amorphous 3:2:1 indium-gallium-zinc oxide, O atom (neighbours Ga at 1.88 Å (which has 4 O), Zn at 2.01 Å (4 O), In at 2.38 Å (6 O), In at 2.51 Å (6 O); 3.45 Å from the defect) at an O vacancy holding one H (charge 0; as H on metal; the missing O was bonded to 4 In; nearest metals In at 2.1 Å, In at 2.1 Å, In at 2.1 Å, In at 2.6 Å and In at 2.9 Å); HSE06 on r2SCAN geometries (remark: a learned potential made the glass; it may ionize in a larger cell; this form is never the stable one in HSE06); net s spin on the atom (in its PAW sphere) 0.010 electrons; net p spin on the atom (in its PAW sphere) 0.087 electrons
amorphous InGaO_x (In/Ga = 1/5), Ga atom (neighbours O at 1.78, 1.83, 1.87 and 1.88 Å; nearest metal Ga at 2.98 Å; 7.32 Å from the defect) at an O vacancy holding one H (charge 0; as H on metal; the missing O was bonded to 3 Ga; nearest metals Ga at 1.9 Å, Ga at 1.9 Å, Ga at 2.5 Å, Ga at 3.3 Å and Ga at 3.5 Å); HSE06 on r2SCAN geometries (remark: a learned potential made the glass; this form is never the stable one in HSE06); net s spin on the atom (in its PAW sphere) 0.003 electrons; net p spin on the atom (in its PAW sphere) 0.004 electrons; net d spin on the atom (in its PAW sphere) 0.001 electrons